First-principles data

| Crystal | Symmetry | Case | Functional | Remark | Result |
|---|---|---|---|---|---|
| SiC | F-43m | B on Si's site at the C core of the Lomer edge dislocation, Burgers vector 1/2⟨110⟩, line along ⟨110⟩, glide plane (001), core structure: 5/7 ring, one defect per 12.3 Å of line | r²SCAN | this method missed its lab check in Si; the crystal between the cell's cores is strongly sheared | dislocation binding energy with the Fermi level at the middle of the band gap, positive if attractive, defect charge -1 in the bulk and 0 at the dislocation core 1.08 eV; defect–dislocation interaction energy at defect charge q = +1, with attraction counted as positive 2.37 eV; defect–dislocation interaction energy at defect charge q = 0, with attraction counted as positive 1.81 eV; defect–dislocation interaction energy at defect charge q = -1, with attraction counted as positive 1.06 eV |
| silicon | Fd-3m | Zr replacing Si at a full screw dislocation, Burgers vector 1/2⟨110⟩, line along ⟨110⟩, core structure: glide set, reconstructed with a double period, one defect per 15.4 Å of line | r²SCAN | this method missed its lab check | defect–dislocation interaction energy at defect charge q = 0, with attraction counted as positive 1.89 eV |